Simulation summary

An O atom (bonded to 1 Ga and 2 Zn; 2.35 Å from the defect) at an O vacancy holding one H (charge -1; as H on metal; the missing O was bonded to 2 Ga and 2 Zn; nearest metals Ga at 1.7 Å, Zn at 2.1 Å, Ga at 2.3 Å, Zn at 2.4 Å and Zn at 2.8 Å) in amorphous Ga-Zn-O with Ga:Zn = 1:1 was studied in LAK on r2SCAN geometries (remark: such values missed their lab check; a learned potential made the glass; it may ionize in a larger cell; metals trap two of the electrons), where its NQCC C_Q for ¹⁷O equals 4.34 MHz.